- Cs6PbCl8 (space group R-3): r2SCAN+rVV10 electron eff. mass (ab plane) 2.0 m_0, electron effective mass m_e* along the c direction 8.5 m_0
- Sc7Ni3 (space group P6_3mc, No. 186): r2SCAN PDOS(E_F) of scandium 3d orbitals per eV per atom of Sc 1.35, PDOS(E_F) of nickel 3d orbitals per eV per atom of Ni 0.37
- CsCuHfSe2S (space group Cmcm): r2SCAN+rVV10 computed smallest same-k valence-to-conduction gap with SOC 0.74 eV
- RbYBe2Br8 (space group R-3, No. 148): r2SCAN+rVV10 energy above hull (E_hull) 33 meV/atom, cohesive energy 3.67 eV per atom, ρ_calc 3.98 g/cm^3
- Zr2CrCo3 (space group R-3m, No. 166): r2SCAN imaginary part of the dielectric constant due to interband transitions at 0.5 eV 82, imaginary part of the dielectric constant due to interband transitions at 0.75 eV 58, imaginary part of the dielectric constant due to interband transitions at 1 eV 42, imaginary part of the dielectric constant due to interband transitions at 1.25 eV 37, imaginary part of the dielectric constant due to interband transitions at 1.5 eV 35, imaginary part of the dielectric constant due to interband transitions at 2 eV 30
- V2B (space group Fddd, No. 70): r2SCAN ⟨q_Bader⟩(V) 0.71 e, ⟨q_Bader⟩(B) -1.43 e
- MnAu14Sb (space group Amm2): r2SCAN net magnetic moment μ 0.00 μ_B/atom
- MoIn4 (space group Im-3m, No. 229): r2SCAN bulk modulus K 78 GPa
- K2Mg(SeO3)2 (space group R-3m): r2SCAN number of electrons in occupied 3p states per K atom 6.0, normalized first moment of the occupied K 3p projected density of states about the VBM -11.74 eV, number of electrons in occupied 4p states per Se atom 2.2, normalized first moment of the occupied Se 4p projected density of states about the VBM -4.57 eV, number of electrons in occupied 2p states per O atom 5.0, normalized first moment of the occupied O 2p projected density of states about the VBM -2.28 eV
- Ti5Nb5Mo2 (space group C2/m, No. 12): r2SCAN cell volume per atom 17.2 Å³ per atom
- Ba4TiNb3O12 (space group Im-3m, No. 229): r2SCAN+U number of electrons in occupied 5p states per Ba atom 5.9, occupied Ba 5p band center relative to the Fermi level -13.70 eV, number of electrons in occupied 3d states per Ti atom 2.1, occupied Ti 3d band center relative to the Fermi level -4.56 eV, number of electrons in occupied 4d states per Nb atom 2.8, occupied Nb 4d band center relative to the Fermi level -5.35 eV
- Y2ScPt3Si4 (space group P-4m2, No. 115): r2SCAN ⟨q_Bader⟩(Y) 1.78 e, ⟨q_Bader⟩(Sc) 1.54 e, ⟨q_Bader⟩(Pt) -2.12 e, ⟨q_Bader⟩(Si) 0.31 e